Compound, Space group, Functional, "RMS atomic displacement (O, a axis, 298 K) [angstrom]", u_rms(O) along b at 298 K [angstrom], Root-mean-square displacement of oxygen along the c axis at 298 K [angstrom], "RMS atomic displacement (F, a axis, 298 K) [angstrom]", u_rms(F) along b at 298 K [angstrom], Root-mean-square displacement of fluorine along the c axis at 298 K [angstrom]
Ba2SnOF6, Cc, r2SCAN, 0.132, 0.100, 0.072, 0.125, 0.125, 0.122